Computed values

Q: What does r²SCAN+rVV10 give for a free-standing Hf0.5Zr0.5O2 slab (parent phase: antipolar orthorhombic Pbca, orientation: (001), cation layers: 6) (Miller indices referred to a 10.0 × 5.2 × 5.1 Å cell, alternating Hf and Zr planes, under +3% biaxial strain, clean surfaces) (remark: not checked against measurements)?
A: The layer-resolved ECoN averaged over both slab faces, cation layer 1 from the surface is 4.7, the layer-resolved ECoN averaged over both slab faces, cation layer 2 from the surface is 6.6 and the layer-resolved ECoN averaged over both slab faces, cation layer 3 from the surface is 6.8.

Q: What does r²SCAN+rVV10 give for a free-standing (110) film of 8 cation layers cut from monoclinic (P21/c) HfO2 (at -1.5% biaxial strain, bare) (remark: not checked against measurements)?
A: The layer-resolved ECoN averaged over both slab faces, cation layer 1 from the surface is 5.4, the layer-resolved ECoN averaged over both slab faces, cation layer 2 from the surface is 6.6, the layer-resolved ECoN averaged over both slab faces, cation layer 3 from the surface is 6.8 and the layer-resolved ECoN averaged over both slab faces, cation layer 4 from the surface is 6.8.

Task: estimate the r²SCAN+rVV10 result for a freestanding anatase (I41/amd) TiO2 (112) slab with 6 cation layers (oxygen replaced with nitrogen on both faces, 1 × (3 out, 2 in) per face per 29 Å² cell) (remark: not checked against measurements).
Answer: layer-resolved ECoN averaged over both slab faces, cation layer 1 from the surface 3.9, layer-resolved ECoN averaged over both slab faces, cation layer 2 from the surface 5.7 and layer-resolved ECoN averaged over both slab faces, cation layer 3 from the surface 5.9

Q: What does r²SCAN+rVV10 give for a free-standing (001) slab of polar orthorhombic (Pca21) ZrO2 with 6 cation layers (polarization axis c, +1.5% applied biaxial strain, adsorbate-free, faces identified by their as-cleaved polarity) (remark: not checked against measurements; the film left that phase as it relaxed, and what it became depends on the search)?
A: The effective co-ordination number of cation layer 1, counting inwards from the face with positive bound polarisation charge is 5.2, the effective co-ordination number of cation layer 2, counting inwards from the face with positive bound polarisation charge is 6.7, the effective co-ordination number of cation layer 3, counting inwards from the face with positive bound polarisation charge is 6.7, the effective co-ordination number of cation layer 4, counting inwards from the face with positive bound polarisation charge is 6.7, the effective co-ordination number of cation layer 5, counting inwards from the face with positive bound polarisation charge is 6.7 and the effective co-ordination number of cation layer 6, counting inwards from the face with positive bound polarisation charge is 5.2.

Q: What does r²SCAN+rVV10 give for a free-standing wurtzite (P6_3mc) GaN(10-10) slab with 6 cation layers (2×1 in-plane cell, uptake of 2 NH3 per face per 33 Å²) (remark: not checked against measurements)?
A: The layer-resolved ECoN averaged over both slab faces, cation layer 1 from the surface is 4.0, the layer-resolved ECoN averaged over both slab faces, cation layer 2 from the surface is 4.0 and the layer-resolved ECoN averaged over both slab faces, cation layer 3 from the surface is 4.0.

Q: What does r²SCAN+rVV10 give for a free-standing wurtzite (P6_3mc) AlN(0001) slab with 2 cation layers (2×2 slab, F⁻ on the positive side and H⁺ on the negative side, each at a coverage of 3 per 33 Å²) (remark: not checked against measurements)?
A: The effective co-ordination number of cation layer 1, counting inwards from the face with positive bound polarisation charge is 3.8 and the effective co-ordination number of cation layer 2, counting inwards from the face with positive bound polarisation charge is 3.9.

Task: estimate the r²SCAN+rVV10 result for a free-standing (11-20) film of 6 cation layers cut from α (corundum, R-3c) Al2O3 (indexed on a 4.8 × 4.8 × 13.0 Å cell, with 1 NH3 taken up on each face per 36 Å² cell) (remark: not checked against measurements).
Answer: layer-resolved ECoN averaged over both slab faces, cation layer 1 from the surface 4.8, layer-resolved ECoN averaged over both slab faces, cation layer 2 from the surface 5.8 and layer-resolved ECoN averaged over both slab faces, cation layer 3 from the surface 5.8

Task: estimate the r²SCAN+rVV10 result for the 4-cation-layer free-standing (100) slab of α-PbO2-structured GeO2 (Pbcn) (pristine surface, indexed using lattice parameters 4.3, 5.3 and 4.8 Å) (remark: not checked against measurements).
Answer: layer-resolved ECoN averaged over both slab faces, cation layer 1 from the surface 4.8 and layer-resolved ECoN averaged over both slab faces, cation layer 2 from the surface 5.9